Computed values

When a (100)-oriented CuGa$_{2}$LaMg surface (space group I-4m2) (4.3 Å slab) is calculated with HSE06, the calculated energy band gap is 0.00 eV.
We ran r²SCAN on a (110)-oriented InMgScZn surface (space group F-43m) (21.6 Å slab) and found that its calculated energy band gap is 0.00 eV.
When a (110)-oriented BiIn$_{2}$P surface (space group I-42d) (8.9 Å slab) is calculated with HSE06, the calculated energy band gap is 1.21 eV.
When Ca$_{2}$O$_{3}$Sr (space group P-3m1) is calculated with PBEsol, the calculated energy band gap is 3.29 eV.
When a nanosheet of GaInSe$_{3}$ (space group P2$_{1}$/m) (4-layer-thick film) is calculated with HSE06+D3(BJ), the calculated energy band gap is 1.81 eV.
We ran HSE06 on a (11-20)-oriented F$_{6}$PdSr surface (space group R-3m) (3.6 Å slab) and found that its calculated energy band gap is 4.46 eV.
When Te$_{2}$V$_{3}$ (space group Fmmm) is calculated with LDA (VWN), the calculated energy band gap is 0.00 eV.
We ran TM on BSb$_{2}$Ti$_{6}$ (space group P-62m) and found that its calculated energy band gap is 0.00 eV.